Simulation summary

Q: What does PBEsol at r2SCAN's lattice give for Mg on C's site next to interstitial C in C (Fd-3m) (charge -2, C1 but nearly Cs symmetry, local vibrational mode: the highest of 2 found about its light atoms, mostly of atoms other than the defect's C) (remark: the defect has a further local mode, which wasn't calculated)?
A: The harmonic frequency is 1600 cm⁻¹.

Q: What does dielectric-dependent range-separated hybrid r2SCAN give for an adatom of Ni on free-standing monolayer GeS (puckered) (remark: the same atoms are lower as another defect; such values missed their lab check)?
A: The (+1/0) level relative to the valence band maximum is 1.29 eV, the (+1/0) level's depth below the conduction band minimum is 2.17 eV, the ε(+1/0) − E_vac is -4.85 eV, the (0/-1) level relative to the valence band maximum is 2.19 eV, the (0/-1) level's depth below the conduction band minimum is 1.27 eV and the ε(0/-1) − E_vac is -3.95 eV.

Q: What does RPBE//rev-vdW-DF2 give for Ni(EtCp)2 adsorbed on Al/Ni-terminated NiAl(110) precovered with 4.9 C2H5 per nm² (in-plane cell area 1.64 nm²) (remark: the same calculation in rev-vdW-DF2 missed its lab check on clean surfaces)?
A: The surface binding energy of the adsorbate, E_b (negative if bound) is 0.64 eV and the change in adsorption energy relative to the clean surface (positive = weaker binding) is 0.47 eV.

Q: What does B2GP-PLYP-D3(BJ)//ωB97X-D3(BJ) give for gaseous MoCp(CO)3 (name: tricarbonyl(cyclopentadienyl)molybdenum) (remark: this method's mean absolute error is over its lab check's limit)?
A: The electron affinity (adiabatic) is 2.71 eV.